Computed values

| crystal | space group | case | method | result |
|---|---|---|---|---|
| B2 AlNi | - | -3% biaxial strain parallel to (110) | PET-MAD-S 1.6 (machine-learned potential) | energy difference ΔE with respect to the unstrained lattice 23.84 meV/atom; direction-averaged in-plane stress σ_ip (positive for tension) -11.66 GPa |
| Ta2AsP | Imm2 | +1% uniaxial strain along [010], other dimensions held | RPBE | D(E) averaged from about 0.2 eV below to about 0.2 eV above E_F 0.141 states/eV per atom |